Calculated properties

amorphous InGaZnO4 (a-InGaZnO4), In atom (with a share of the trapped electrons; neighbours O at 2.09, 2.18, 2.28 and 2.44 Å; nearest metal Zn at 2.54 Å; 4.86 Å from the defect) at an O vacancy holding one H (charge -1; as H on metal; the missing O was bonded to 1 Ga and 3 Zn; nearest metals Zn at 1.8 Å, Zn at 1.9 Å, Zn at 2.0 Å, Ga at 3.0 Å and In at 3.3 Å)
functional: r²SCAN
remark: a learned potential made the glass; it may ionize in a larger cell; metals trap two of the electrons, and in HSE06 such forms are almost never as stable as charge +1
increase in s-electron count within the atomic sphere relative to the same atom without the defect: 0.20